{"compound": "ordered In0.375Ga0.625N", "space_group": "Cm", "system": "neutral hydrogen interstitial defect, 32-atom cell", "method": "r2SCAN", "maximum host-atom displacement [angstrom]": 0.246}
{"compound": "Hf3Fe2Ni", "space_group": "P4/mmm", "method": "AM05", "near-Fermi-level density of states (DOS, window half-width ≈ 0.4 eV) [states/eV per atom]": 0.811}